We ran r2SCAN ΔSCF on r2SCAN+rVV10 geometries on a C atom (in C5H8O2; bonded to O and 3 C; C-O 1.40 Å, C-C 1.50 to 1.52 Å) of reacted acetylacetone (enol) (turned into C6H11O2 (with CH3 from the slab, on Si)) on amorphous SiO2 with 4.1 Si-CH3 groups/nm² (coverage 0.69 per nm²) (remark: not checked against measurements; one small patch, and a learned potential made the glass; other products may be lower) and found that its C 1s XPS chemical shift with respect to the C atom of gaseous acetylacetone that is bonded to O and 2 C and lies 1.25, 1.43 and 1.50 Å from its non-hydrogen neighbours is -1.81 eV, its initial-state part of the C 1s shift (relative to C bonded to O and 2 C in gaseous Hacac, 1.25, 1.43 and 1.50 Å from its heavy neighbours) is -1.04 eV and its final-state (screening) part of the C 1s shift (relative to C bonded to O and 2 C in gaseous Hacac, 1.25, 1.43 and 1.50 Å from its heavy neighbours) is -0.77 eV.